Hg2SiO4 [Fddd, no. 70] was studied in r2SCAN+rVV10, where its mean atomic volume equals 14 Å3/atom.